Computed values

We ran GGA-PBEsol on Fe3Te (P4/nmm) and found that its density is 7.93 g/cm³, its energy above competing phases is 111 meV/atom and its states at Fermi level is 0.78 per eV per atom.
When the (111) surface of FeSb2 (Pnnm) (no spin) is calculated with GGA-PBEsol, the work function is 4.46 eV.
When TiV5O8 (No. 8) is calculated with r2SCAN+U (remark: the magnetic order is undecided), the largest atomic moment is 2.07 μB and the magnetisation is 0.08 T.
We ran strained cells' levels (r2SCAN, without spin-orbit coupling) on boron nitride (No. 194) (temperature: 300, bands: hse06, carriers: holes, doping: 19) and found that its holes' deformation potential is 2.5 eV.
We ran G0W0@r2SCAN, with spin-orbit coupling where it matters, averaged at 300 K, over all directions on CdPdO3 (R-3) (start: r²SCAN, carriers: electrons) and found that its mean electron mass by G0W0 is 1.68 mₑ.
When Sr6V5ReO18 (No. 123) is calculated with r²SCAN (remark: the magnetic order is undecided), the magnetic moment is 0.00 μB/atom.
When AlSiHSe (No. 164) (temperature: 300, mass of: Si, mass: 105.0) is calculated with Boltzmann equation in r2SCAN+rVV10, with Si's mass set to 105, the free path beyond which half of the heat is carried at 300 K by the Boltzmann equation in r2SCAN, with one element's mass changed is 25.5 nm.
When CsSnON (No. 61) is calculated with r²SCAN, the density is 5.55 g/cm³, the energy above competing phases is 225 meV/atom and the cohesive energy is 3.64 eV/atom.